Computed values

Within DFT-PBEsol, Y2PdGa (P4/mmm) is found to have a heat of formation of -0.75 eV atom⁻¹.
Within r2SCAN+rVV10, Bi2 O7 Te2 (C2/m) is found to have a heat of formation of -1.23 eV atom⁻¹.
Ti2Pt2NiCuAl2 (P-4m2) was studied in DFT (r2SCAN), where its heat of formation equals -0.81 eV atom⁻¹.
ordered Hf0.75Ti0.25C (Pm-3m) was studied in LAK, where its heat of formation equals -1.00 eV atom⁻¹.
Within AM05, As4 Ga2 Mg1 Si1 (I-42m) is found to have a heat of formation of -0.29 eV atom⁻¹.
Au2InO4 (I41/a) was studied in SevenNet-0 (machine-learned potential), where its heat of formation equals -0.62 eV atom⁻¹.
Ca2HgSSe2 (Cmc21) was studied in DFT (r2SCAN), where its heat of formation equals -1.50 eV atom⁻¹.
Within DFT (r2SCAN), Sc2Co5IrB4 (scandium cobalt iridium boride) (Cmmm) is found to have a heat of formation of -0.51 eV atom⁻¹.
Within DFT (r2SCAN), intermetallic Zr3Ga (P63/mmc) is found to have a heat of formation of -0.34 eV atom⁻¹.
Within DFT-PBEsol, Zn2TiSe2S2 (Fmm2) is found to have a heat of formation of -0.80 eV atom⁻¹.
ordered PdTe0.25Se1.75 (P3m1) was studied in DFT (r2SCAN), where its heat of formation equals -0.31 eV atom⁻¹.
Within DFT-PBEsol, Ti3AuAl2 (P4/mmm) is found to have a heat of formation of -0.43 eV atom⁻¹.
Within PET-OMat-S (machine-learned potential), NiCoGa2 (P4/mmm) is found to have a heat of formation of -0.30 eV atom⁻¹.
TiGe (titanium germanide) (P63/mmc) was studied in PET-OMAD-S (machine-learned potential), where its heat of formation equals -0.46 eV atom⁻¹.
As2 Ga5 N2 P1 (R3m) was studied in hybrid DFT (HSE06), where its heat of formation equals -0.18 eV atom⁻¹.
intermetallic V3Mo2Pd (P4/mmm) was studied in WC (remark: doubtful: it includes the strain energy of another functional's geometry), where its heat of formation equals -0.11 eV atom⁻¹.
Within DFT-PBEsol, GaAl2N2P (Cm) is found to have a heat of formation of -0.79 eV atom⁻¹.
Within optB86b-vdW, intermetallic BaAu2Bi2 (P21/m) (remark: doubtful: it includes the strain energy of another functional's geometry) is found to have a heat of formation of -0.53 eV atom⁻¹.
Within DFT (r2SCAN), LuInSe2 (lutetium indium selenide) (R3m) is found to have a heat of formation of -1.43 eV atom⁻¹.
Within r2SCAN+rVV10+SOC, SnGe7 (I-42m) is found to have a heat of formation of 0.02 eV atom⁻¹.
MgYAlGe2 (magnesium yttrium aluminum germanide) (P3m1) was studied in DFT (r2SCAN), where its heat of formation equals -0.59 eV atom⁻¹.
Within MACE-MPA-0 (machine-learned potential), Br1 Cl1 Mg1 O2 Sr2 (I4mm) is found to have a heat of formation of -2.65 eV atom⁻¹.
intermetallic Mg5TiSn2 (C222) was studied in hybrid DFT (HSE06), where its heat of formation equals -0.10 eV atom⁻¹.
Within LAK, Mg4IrCuSn2 (P-6m2) (remark: doubtful: it includes the strain energy of another functional's geometry) is found to have a heat of formation of -0.23 eV atom⁻¹.
Within DFT-PBEsol, ordered Hf0.5Zr0.5TiAs (I4mm) is found to have a heat of formation of -1.02 eV atom⁻¹.
Within PET-OMat-S (machine-learned potential), intermetallic CaPdCuGa2 (I-4m2) is found to have a heat of formation of -0.49 eV atom⁻¹.
Within optB88-vdW, BaMgTe2 (barium magnesium telluride) (R-3m) is found to have a heat of formation of -1.40 eV atom⁻¹.
C1 In3 N3 Si1 (Pm) was studied in BLYP (remark: doubtful: it includes the strain energy of another functional's geometry), where its heat of formation equals 0.08 eV atom⁻¹.
Within r2SCAN+rVV10, ordered Ga0.25Al0.75As (P2/m) is found to have a heat of formation of -0.23 eV atom⁻¹.
Ba2MoO4 (barium molybdenum oxide) (I4/mmm) was studied in hybrid DFT (HSE06), where its heat of formation equals -2.42 eV atom⁻¹.
Mn6AlGaN2 (Fm-3m) was studied in PET-OMat-S (machine-learned potential), where its heat of formation equals -0.38 eV atom⁻¹.
Within MACE-MPA-0+D3(BJ) (machine-learned potential), downeyite (SeO2) is found to have a heat of formation of -0.93 eV atom⁻¹. Experimentally, it has a formation enthalpy of -230 kJ/mol (298 K).